When Zr3GaSe [Cmcm] is calculated with r2SCAN, the volumetric mass density is 6.622 g/cm^3, the avg. NN distance r_NN is 2.647 Å, the lattice parameter a is 3.548 Å, the b is 12.66 Å, the c-axis lattice parameter is 9.430 Å and the mean nearest-neighbour (NN) distance of gallium for a coordination number of 10 is 3.022 Å.
We ran r2SCAN on Ru3Co2Rh3 [Pmm2, no. 25] and found that its volumetric mass density is 11.56 g/cm^3, its avg. NN distance r_NN is 2.607 Å, its lattice parameter a is 2.676 Å, its b is 4.236 Å, its c-axis lattice parameter is 9.245 Å and its mean nearest-neighbour (NN) distance of rhodium for a coordination number of 12 is 2.654 Å.
We ran HSE06 on ScAgHfS4 [Imma, no. 74] and found that its volumetric mass density is 4.971 g/cm^3, its avg. NN distance r_NN is 2.525 Å, its lattice parameter a is 7.525 Å, its b is 7.607 Å, its c-axis lattice parameter is 10.73 Å and its mean nearest-neighbour (NN) distance of hafnium for a coordination number of 6 is 2.546 Å.
When WMoNbC3 [Pm, no. 6] is calculated with r2SCAN, the volumetric mass density is 10.51 g/cm^3, the avg. NN distance r_NN is 2.203 Å and the mean nearest-neighbour (NN) distance of niobium for a coordination number of 6 is 2.253 Å.
We ran r2SCAN on Fe7InCN [F-43m, no. 216] and found that its volumetric mass density is 7.635 g/cm^3, its avg. NN distance r_NN is 2.093 Å, its lattice parameter a is 7.734 Å, its mean nearest-neighbour (NN) distance of nitrogen for a coordination number of 6 is 1.932 Å and its mean nearest-neighbour (NN) distance of carbon for a coordination number of 6 is 1.935 Å.
We ran PBEsol on ZrTaCo2Ni2 [Imm2, no. 44] and found that its volumetric mass density is 10.97 g/cm^3, its avg. NN distance r_NN is 2.506 Å, its lattice parameter a is 4.735 Å, its b is 4.802 Å, its c-axis lattice parameter is 6.755 Å and its mean nearest-neighbour (NN) distance of cobalt for a coordination number of 6 is 2.391 Å.
When Ag2In2STeSe2 [C2] is calculated with HSE06, the volumetric mass density is 5.515 g/cm^3, the avg. NN distance r_NN is 2.577 Å, the lattice parameter a is 13.36 Å, the b is 6.188 Å, the c-axis lattice parameter is 6.210 Å and the lattice parameter β (conventional cell) is 116.5 deg.
When KRb3CdP2 [R3m, no. 160] is calculated with r2SCAN, the volumetric mass density is 2.820 g/cm^3, the avg. NN distance r_NN is 2.974 Å, the lattice parameter a is 5.922 Å, the c-axis lattice parameter is 27.32 Å, the mean nearest-neighbour (NN) distance of rubidium for a coordination number of 9 is 3.736 Å and the mean nearest-neighbour (NN) distance of potassium for a coordination number of 9 is 3.763 Å.